{"formula": "Ba2LaSbO6", "sg": "Fm-3m", "xc": "PBE0", "calculated band gap [eV]": 6.6}